With SevenNet-0 (machine-learned potential), we obtain for Zn2SiSe4 (I-42d) an atomic volume of 24.3 A^3/atom.